{"compound": "zircon-type HfSiO₄", "system": "Sn_Hf, charge -2, atom: Si with 4 O at 1.60 to 1.64 Å, 3.0 Å from the defect", "method": "PBEsol ΔSCF on r2SCAN geometries", "remark": "such values missed their lab check; the frozen core may make Si's shifts 10 to 20% too large", "Si 2p core-electron binding energy shift (ΔCEBE) relative to the pristine lattice [eV]": -0.85}
{"compound": "baddeleyite (ZrO₂)", "system": "Ru_Zr, total magnetic moment 0 μB for q = -2 and 1 μB for q = -3", "method": "HISS", "remark": "a lower electronic state was found; one charge is never the lowest (negative U); such values missed their lab check", "vertical optical ionization energy, electron to the conduction band, initial charge state -3 [eV]": 2.89}
{"compound": "the reaction HCl* → Cl* + H* on Mo(110)", "method": "rev-vdW-DF2", "remark": "this method missed its lab check; probably too high; no saddle, as the path falls straight to the products", "maximum energy along the proposed reaction path, relative to the adsorbed reactant [eV]": 0.17, "energy of the highest point on the proposed path relative to the gas-phase reactant [eV]": -0.20}
{"compound": "CHCCHCO adsorbed on Si-terminated CoSi2(111)", "method": "r2SCAN+rVV10//rev-vdW-DF2", "remark": "the same calculation in rev-vdW-DF2 missed its lab check", "Ead (negative = bound) [eV]": -3.57, "E_form (ref. CH₄(g), H₂O(g), H₂(g)) [eV]": 5.92}
{"compound": "Si₃H₈ on the Ni/Si-terminated (111) facet of NiSi after preadsorption of 1.9 Cp rings per nm²", "system": "1.54 nm² of surface per periodic cell", "method": "optB88-vdW//rev-vdW-DF2", "remark": "the same calculation in rev-vdW-DF2 missed its lab check on clean surfaces", "Ead (negative = bound) [eV]": -0.79}
{"compound": "Cu4Al", "space_group": "P213", "system": "r2SCAN structure", "method": "LAK", "ρ₀λ product (constant mean free path approximation) [×10⁻¹⁶ Ω m²]": 18.6}
{"compound": "elementary step AlH₂(N(CH₃)₃)* → AlH(N(CH₃)₃)* + H* over the Al/Sc-terminated Al₃Sc(111) slab", "method": "harmonic transition-state theory on r2SCAN+rVV10//rev-vdW-DF2", "remark": "the same calculation in rev-vdW-DF2 missed its lab check on barriers", "lg(k_fwd/s⁻¹) at 200 °C": 9.9, "lg(k_fwd/s⁻¹) at 300 °C": 10.5, "lg(k_fwd/s⁻¹) at 400 °C": 10.8, "log10 of the reverse rate constant in s⁻¹ at 300 °C, per site at unit coverages": 9.5}
{"compound": "the reaction CH4* → CH3* + H* on Al-terminated RuAl(100)", "method": "r2SCAN+rVV10//rev-vdW-DF2", "remark": "the same calculation in rev-vdW-DF2 missed its lab check", "activation energy (Ea) relative to the adsorbed reactant state [eV]": 1.54, "transition-state energy referenced to the vapor-phase reactant [eV]": 1.41}
{"compound": "4H-SiC", "space_group": "P63mc", "system": "C on Si's site next to interstitial H, 4H polytype, charge +1, Cs symmetry, local vibrational mode: the highest of 6, mainly a stretch of C-H", "method": "HSE06 at r2SCAN's lattice", "harmonic frequency calculated in the 96-atom host supercell with one k-point [1/cm]": 3087}
{"compound": "gas-phase dissociation MoCl2(NCMe)2 → MoCl(NCMe)2 + Cl", "system": "NCMe: acetonitrile", "method": "PBE0-D3(BJ)//ωB97X-D3(BJ)", "remark": "not checked against measurements", "BDE at 0 K [eV]": 4.54}
{"compound": "Si", "system": "Cd_Si, charge -1, spin 1/2, about Cs symmetry, nucleus: Si with 4 Si at 2.35 to 2.36 Å, 3.72 Å from the atom with the most spin", "method": "PBEsol on HSE06 geometries", "remark": "sensitive to the k-mesh", "net unpaired spin inside the atomic Voronoi polyhedron [electrons]": 0.028}
{"compound": "surface reaction CH₃C(C)NC_ads → CH₃CC_ads + CN_ads at the Al/Co-terminated (110) surface of CoAl", "method": "r2SCAN+rVV10//rev-vdW-DF2", "remark": "not checked against measurements; the energy of spin polarization is rev-vdW-DF2's; the program warned about an electronic state; the slab's lower magnetic state isn't used", "reaction energy at infinite separation of the adsorbed species [eV]": -0.48}
{"compound": "α-cristobalite SiO₂(101) slab bearing 4.9 single silanols (≡Si-OH) per square nanometer of surface", "system": "band of the antisymmetric deformation of CH3 bonded to O (2 modes per cell) at the reacting site after the step O-H* + Si(nPr)(OMe)3 → O-Si(nPr)(OMe)2* + MeOH, cell covering 1.6 square nanometres", "method": "r2SCAN+rVV10", "remark": "such values missed their lab check in r2SCAN+rVV10; the product may have lower forms", "mean harmonic wavenumber weighted by IR intensity [1/cm]": 1491, "harmonic band position after H → D exchange [1/cm]": 1075}
{"compound": "Sb-substituted wurtzite AlN (25% cation-site substitution)", "system": "fully relaxed Al₃₆Sb₁₂N₄₈ supercell, one special quasi-random structure", "method": "GGA-PBEsol", "vL along c at constant D [km s⁻¹]": 7.86}
{"compound": "P21/c HfO₂ with 6.25% of the cations replaced by Ti", "system": "film constrained in plane to the (111) net of the polar phase, biaxially strained by -1%, own lowest-energy orientation, alloy modeled by one Hf₃₀Ti₂O₆₄ SQS", "method": "DFT-LDA", "remark": "not checked against measurements; the monoclinic phase is strongly distorted", "mean strain-clamped static permittivity, electronic plus ionic": 22.3, "static permittivity normal to the film at fixed strain, with its long axis at about 55° to the film's normal, its twofold axis at about 55° to the film's normal and the normal within its acute angle": 20.5, "mean electronic dielectric constant": 5.09, "smallest eigenvalue of the static εr tensor at zero strain change": 15.6, "second-largest principal static permittivity at constant strain": 21.6, "highest principal static relative permittivity at constant strain": 29.6}
{"compound": "monoclinic (P21/c) ZrO2 with Te on 12.5% of the cation sites", "system": "stress-free, one quasi-random Zr28Te4O64 cell", "method": "HSE", "remark": "not checked against measurements", "calculated band gap (counting any defect levels) [eV]": 3.96}